Calculated properties

N12-SX run on TlInSeI6 [I-4] finished: computed energy gap = 1.74 eV
HISS run on TiMoGeC3 [P3m1], +0.8% equibiaxial strain in (0001) finished: E_strain = 2.150 meV atom⁻¹, average in-plane normal stress (+ tensile, − compressive) = 3.509 GPa